Calculated properties

Formula & Space group & Case & Theory & Remark & Result \\
\hline
Y5Hf3As8 & R-3m & Ge substituting for As (next to 3 Hf and 3 Y), 1 in 16 & r²SCAN & - & average DOS within approximately ±0.4 eV of the Fermi level 0.270 states/eV per atom \\
AgGa$_5$In & P4/mmm, tetragonal & Mg$_{\mathrm{Ag}}$ defect, 1/8 substitution & r2SCAN+SOC & - & average DOS within approximately ±0.4 eV of the Fermi level 0.349 states/eV per atom \\
Ga$_2$RhRu & P4/mmm, tetragonal & neutral Rh$_{\mathrm{Ga}}$ defect, 32-atom supercell, referenced to the pure elements & BEEF-vdW & doubtful: it includes the strain energy of another functional's geometry & ΔE$_f$ 1.71 eV \\
CuPd$_4$(110) slab & I4/mmm, tetragonal & 7.7 Å thick & r²SCAN & - & surface energy σ 1.75 J m⁻² \\
K2P2O5F2 & C2/c & Sb substituting for P, 1 in 8 & GAM & - & calculated widest DOS gap near the Fermi level E$_F$ 3.263 eV; calculated electronic gap between occupied and empty levels 3.263 eV \\
As$_5$Ga$_6$P & C2, monoclinic & - & HSE06 & - & E$_{form}$ -0.47 eV per atom \\
GeIrPr(010) slab & Pnma, orthorhombic & 4.4 Å thick & PBEsol & - & net magnetization 0.80 μB/atom \\
SrCaAg & P-1 & - & OFR2 & - & average DOS within approximately ±0.4 eV of the Fermi level 0.816 states/eV per atom \\
AgNiSc$_2$ & P4/mmm, tetragonal & - & r2SCAN+rVV10 & - & E$_{form}$ -0.38 eV per atom \\
Cu$_6$GeZn$_5$ & P2/m, monoclinic & neutral V$_{\mathrm{Cu}}$ defect (next to 4 Cu, 2 Ge and 6 Zn), 24 atoms/cell & r²SCAN & - & mean outward relaxation of the nearest neighbours around the defect -0.023 Å; maximum atomic displacement in the host lattice 0.127 Å \\
In$_8$S$_2$Se$_3$Te$_3$ & Pm, monoclinic & neutral In$_{\mathrm{Te}}$ defect (site 2 of 3), 32 atoms/cell & r2SCAN+D3(BJ) & - & mean outward relaxation of the nearest neighbours around the defect -0.153 Å; maximum atomic displacement in the host lattice 0.335 Å \\
Te & P3121 & Cu substituting for Te, 1 in 27 & r2SCAN+D3(BJ)+SOC & doubtful: it includes the strain energy of another functional's geometry & substitution energy E$_{sub}$ 1.01 eV \\
LaAgGeTe3 & P21/m & neutral Ge-on-Te antisite (next to 1 Ag, 2 Ge and 3 La), 24-atom cell, from the pure elements & PET-OMat-S (machine-learned potential) & - & ΔE$_f$ 2.05 eV \\
GeMg$_3$P$_4$Rb$_2$ & C222, orthorhombic & S$_{\mathrm{P}}$ defect, 1/16 substitution & r²SCAN & - & net μ$_{spin}$ per cell 1 Bohr magnetons; maximum spin magnetic moment on a single atom 0.193 Bohr magnetons \\
Mg$_5$S$_4$Se(100) slab & I4/mmm, tetragonal & 7.4 Å thick & LDA & - & CBM depth below vacuum 3.72 eV \\
Mo$_2$P$_7$Ta$_3$W$_2$ & P3m1, trigonal & neutral V$_{\mathrm{P}}$ defect (site 1 of 7), 42-atom supercell, referenced to the pure elements & PBEsol & - & ΔE$_f$ 3.47 eV \\